Calculated properties

* Y2PI2 (space group R-3m): PBEsol product of λ and the phonons' mean square energy 93 meV², logarithmic mean energy of the phonons that couple 17.0 meV
* YbMgGa4 (space group P-6m2): PBEsol product of λ and the phonons' mean square energy 54 meV², logarithmic mean energy of the phonons that couple 13.0 meV